(0001) face of ruthenium with 25% of its hcp hollows filled by oxygen in a 2×2 superstructure, C atom (in CO; bonded to O, and to Ru of the surface) of reacted COS (split into CO (on Ru) and S (on Ru)), coverage 0.99 per nm² by r2SCAN ΔSCF on r2SCAN+rVV10 geometries (remark: its lab check passed, but had no case like this; other products may be lower) -> core-level C 1s binding energy (from the Fermi level, calibrated to one measured line) 285.58 eV
Aurivillius-phase SrBi$_{2}$Ta$_{2}$O$_{9}$ [Cmc2$_{1}$], Zn$_{Ta}$ center by HSE (remark: this charge state isn't settled) -> distance from the Zn atom to its nearest neighbour, O (charge +2) 1.94 Å, displacement of the Zn atom from the lattice site (charge +2) 0.33 Å, distance from the Zn atom to its nearest neighbour, O (charge 0) 1.92 Å, displacement of the Zn atom from the lattice site (charge 0) 0.34 Å, distance from the Zn atom to its nearest neighbour, O (charge -3) 1.99 Å, displacement of the Zn atom from the lattice site (charge -3) 0.11 Å
gas-phase reaction N2 → 2 N by optB88-vdW//PBE0-D3(BJ) (remark: not checked against measurements) -> reaction enthalpy at 298 K 972.4 kJ/mol
a-GaZnO (Ga:Zn = 1:1), Ga atom (neighbours O at 1.82, 1.85 and 1.94 Å; H at 1.64 Å; nearest metal Ga at 2.92 Å; 1.64 Å from the defect) at an O vacancy holding one H (charge 0; as H on metal; the missing O was bonded to 2 Ga and 1 Zn; nearest metals Ga at 1.8 Å, Zn at 2.0 Å, Ga at 2.9 Å, Zn at 3.0 Å and Zn at 3.1 Å) by HSE06 on r2SCAN geometries (remark: not checked against measurements; a learned potential made the glass; this method's Ga and In couplings were 30 to 70% too small in two measured radicals; the isotropic part lacks core polarization; this form is never the stable one in HSE06) -> isotropic ⁶⁹Ga hyperfine coupling 111 MHz, principal ⁶⁹Ga hyperfine value (smallest in size) 105 MHz, principal ⁶⁹Ga hyperfine value (middle in size) 105 MHz, principal ⁶⁹Ga hyperfine value (largest in size) 123 MHz
H atom transfer from adsorbed CH$_{3}$C(CH$_{2}$)C(CH$_{2}$)CH$_{2}$ to the Al-terminated RuAl(100) surface, leaving CH$_{3}$C(CH)C(CH$_{2}$)CH$_{2}$* by r2SCAN+rVV10//rev-vdW-DF2 (remark: not checked against measurements) -> reaction energy (each species adsorbed separately) 0.64 eV
bixbyite In2O3 [Ia-3], Ti on In's site next to interstitial O, charge 0, spin 1/2, on the In site with 6 O at a mean 2.19 Å, about C1 symmetry, nucleus: In with 6 O at 2.12 to 2.27 Å, 2.64 Å from the atom with the most spin by PBEsol on HSE06 geometries (remark: this charge is never the stable one) -> net spin on the atom (in its Voronoi cell) 0.003 electrons
hydroxylated alpha-phase Al$_{2}$O$_{3}$ (0001) with 15.3 × 10¹⁴ bridging OH groups per cm², C atom (in C2H7OSi; bonded to 3 H and Si; one of 2 alike) of the adsorbed product of the step O-SiMe2(NMe2)* + H2O → O-SiMe2(OH)* + HNMe2 (earlier: SiMe2(NMe2)2 binds at O-H and loses NMe2 as HNMe2), coverage 0.73 per nm² by r2SCAN on r2SCAN+rVV10 geometries (remark: the product may have lower forms) -> Bader charge of C (ground state) -0.73 e, Bader charge of C (with the core hole, counting its charge) -1.39 e, adsorbate's gain of Bader electrons with the core hole (which overstates the charge transfer) 0.11, range of the initial-state C 1s shifts over the like atoms (highest less lowest) 0.06 eV
hydroxyl-covered wurtzite-type ZnO(0001) bearing 5.6 bridge-bonded OH groups per square nanometer, O atom (in CH4InO; bonded to H and In, and to Zn of the surface) of the adsorbed product of the step O-InMe2* + H2O → O-InMe(OH)* + CH4 (earlier: InMe3 binds at O-H and loses Me as CH4), coverage 0.92 per nm² by r2SCAN+rVV10 (remark: the slab has an unscreened polarization field; the product may have lower forms) -> bond length O-H 0.96 Å, bond length O-In 2.13 Å, bond length O-Zn (to the surface) 2.01 Å, height above the adsorbate-free surface's top heavy atom 0.6 Å
CsCl-type YAl, r2SCAN structure by r2SCAN + spin-orbit coupling + Boltzmann transport with a constant mean free path (remark: the same calculation in r2SCAN missed its lab check) -> apparent carrier density from the size of the mean Hall coefficient at 295 K 1.44 ×10²² cm⁻³, Hall mobility at 295 K per nm of mean free path 1.90 cm²/(V s)
alpha-quartz SiO$_{2}$ [P3$_{2}$21], H$_{i}$-H$_{i}$, net spin 1 μB at charge -1 and 0 μB at charge -2 by HSE (remark: one charge is never the lowest (negative U); the pair isn't bound at some charges) -> transition level above valence band (-1/-2) 5.75 eV, transition level below conduction band (-1/-2) 2.07 eV
InGaZnO4 (R3m) with W on 25% of the In sites (3.1×10²¹ cm⁻³), crystal with Ga and Zn in separate layers, periodic array of neutral dopants, at the undoped r2SCAN lattice, no spin-orbit coupling by TASK on r2SCAN geometries (remark: not checked against measurements; dopant states pin the Fermi level, so the carrier count is an estimate) -> shift of the valence band edge on doping (aligned at the host's cores) -0.032 eV, spectral weight kept by the valence band edge 98 %, share of the valence band edge on W 0.1 %, spin splitting of the valence band edge (minority minus majority) 0.005 eV, shift of the conduction band edge on doping (aligned at the host's cores) 0.285 eV, spectral weight kept by the conduction band edge 60 %
amorphous multicomponent oxide with In, Ga and Zn cations in a mole ratio of 4:2:3, O atom (bonded to 3 In; 3.04 Å from the defect) at an O vacancy (charge 0; the missing O was bonded to 1 In, 1 Ga and 1 Zn; nearest metals Ga at 1.5 Å, Zn at 1.6 Å, In at 2.1 Å, In at 3.2 Å and In at 3.4 Å) by r²SCAN (remark: such values missed their lab check; a learned potential made the glass) -> quadrupole coupling C_Q of ¹⁷O -3.59 MHz, field-gradient asymmetry η 0.81